Calculated properties

Within HSE, monoclinic SnSi3Ge4 (Cc, No. 9) (remark: doubtful: it includes the strain energy of another functional's geometry) is found to have a ΔE relative to the Cm ordered structure (42% unlike pairs) of -5.326 meV/atom. Within GGA-PBEsol, monoclinic In3GaN4 (Cm, No. 8) (Cm site ordering, fraction of unlike pairs = 46%) (remark: doubtful: it relaxed to a cell whose proportions differ from the given one's by over 8%) is found to have a ΔE relative to the Cm ordered structure (42% unlike pairs) of -12.44 meV/atom.